compound	space group	system	lab value	theory	remark	result
Hf3Cu4Si4	C2/m	indium dopant on a silicon site (3-fold site), 1 in every 12 substituted	-	DFT (PBEsol)	-	DOS within ~0.4 eV of EF 0.384 states/eV per atom
Ga2SeS	Cm	-	-	HSE06+D3(BJ)	-	theoretical widest gap in the density of states around EF 2.152 eV; theoretical ε(lowest unoccupied) − ε(highest occupied) 2.152 eV
RbSrCl2Br	P4/mbm	(100) surface, 7.6 Å film	-	PET-OMAD-S (machine-learned potential)	-	surface energy γ 0.20 J m⁻²
PtCu2	I41/amd	(001) surface, 11.1 Å film	-	DFT (PBEsol)	-	surface energy γ 2.04 J m⁻²
LaZnF5	C2/c	neutral O interstitial, 28-atom cell, from the pure elements	-	rev-vdW-DF2	doubtful: it includes the strain energy of another functional's geometry	ΔEf 2.09 eV
Zr4N5	I4/m	-	-	DFT (LDA)	-	DOS within ~0.2 eV of EF 0.197 states/eV per atom
RhPtNiGa	F-43m	(110) surface, 8.4 Å film	-	hybrid DFT (HSE06)	doubtful: the cells may be in different spin or electronic states, so their differences needn't come from the stated change	DOS within ~0.2 eV of EF 0.307 states/eV per atom; spin polarization around the Fermi energy -6.51 %; largest single-site spin moment (m_max) 1.344 μB
K2LiBO3	P1	phosphorus dopant on an oxygen site (site 3 of 3), 1 in every 18 substituted	-	hybrid DFT (HSE06)	-	theoretical widest gap in the density of states around EF 2.129 eV; theoretical ε(lowest unoccupied) − ε(highest occupied) 2.126 eV; cell spin magnetic moment 1 μB; largest single-site spin moment (m_max) 0.291 μB
La2Mn5B4	Fmmm	-	-	MACE-MPA-0 (machine-learned potential)	-	formation enthalpy -0.25 eV atom⁻¹
CaNi4Sb2 (001) surface	P42/mnm	9.8 Å thick film	-	DFT (PBEsol)	-	E_vac − EF 4.15 eV
AgRa2ReS6	Fm-3m	-	-	OFR2	-	DOS within ~0.4 eV of EF 0.767 states/eV per atom
BiSb3Si6S18	P3	-	-	PET-MAD-S 1.6 (machine-learned potential)	-	Voigt–Reuss–Hill shear modulus 6.26 GPa; polycrystalline Young's modulus (Hill) 16.90 GPa; highest phonon frequency at q = 0 for the cell used in the calculation 562.1 cm⁻¹; Poisson's ratio (Hill) 0.350
Ba2SrB2O6	C2/m	neutral boron monovacancy, 33-atom cell, chemical potentials of the pure elements	-	MACE-MPA-0 (machine-learned potential)	-	ΔEf 10.07 eV
NbIr	-	(001) thin film, about 10 Å thick, with tantalum in place of the outermost niobium	-	DFT (PBEsol)	-	DOS within ~0.2 eV of EF 0.808 states/eV per atom
GeS2	Fdd2	Bi substituting for Ge (site 1 of 2), 1 in 12	undoped GeS2 (amorphous, glass): optical gap = 3.2 eV (approximate)	hybrid DFT (HSE06)	-	theoretical widest gap in the density of states around EF 1.827 eV; theoretical ε(lowest unoccupied) − ε(highest occupied) 1.026 eV; cell spin magnetic moment 1 μB; largest single-site spin moment (m_max) 0.228 μB
CoNiInSb	P21	-	-	DFT (PBEsol)	-	elastic-constant Debye temperature TD 188.8 K